{"compound": "TiN", "space_group": "Fm-3m", "system": "interstitial F, under 1 bar of F2, if no compound forms", "method": "r²SCAN+rVV10 on rescaled r²SCAN geometries", "remark": "not checked against measurements", "log10 of the solubility in F atoms per host atom (100 °C)": -36.6, "log10 of the solubility in F atoms per host atom (400 °C)": -22.5, "log10 of the solubility in F atoms per host atom (800 °C)": -15.9}
{"compound": "ZrN", "space_group": "Fm-3m", "system": "interstitial F, under 1 bar each of HF and H2, if no compound forms", "method": "DFT (r2SCAN)", "remark": "not checked against measurements", "log10 of the solubility in F atoms per host atom (100 °C)": -39.4, "log10 of the solubility in F atoms per host atom (400 °C)": -24.2, "log10 of the solubility in F atoms per host atom (800 °C)": -17.0}
{"compound": "Ta2N", "space_group": "P-31m", "system": "interstitial F, under 1 bar of F2, if no compound forms", "method": "RPBE on rescaled r²SCAN geometries", "remark": "not checked against measurements", "log10 of the solubility in F atoms per host atom (100 °C)": -9.7, "log10 of the solubility in F atoms per host atom (400 °C)": -7.6, "log10 of the solubility in F atoms per host atom (800 °C)": -6.5}
{"compound": "cubic W", "space_group": "Im-3m", "system": "F interstitial defect, F2 partial pressure of 1 bar, provided no compound precipitates", "method": "RPBE on rescaled r²SCAN geometries", "remark": "not checked against measurements", "log10 of the solubility in F atoms per host atom (100 °C)": -49.3, "log10 of the solubility in F atoms per host atom (400 °C)": -29.1, "log10 of the solubility in F atoms per host atom (800 °C)": -19.7}